Computed values

Crystal  Space group  Case  Theory  Maximum first-shell bond length around sulfur [angstrom]  Mean transverse normal strain [%]
NbSnS4  P2/m  uniaxial [010] strain of -2.25%  PBE+D3(BJ)  2.639  0.514